{"formula": "Y₆CaSe₈", "sg": "Fm3̄m, #225", "case": "neutral Se vacancy (6-fold site), pure-element reservoirs, 60-atom supercell", "xc": "PET-OMat-S (machine-learned potential)", "E_form [eV]": 4.22}
{"formula": "GaIn₄Sc₅ (1 0 1)", "sg": "P4/mmm, #123", "case": "9.4 Å slab", "xc": "r²SCAN", "surface energy γ [J/m²]": 1.37}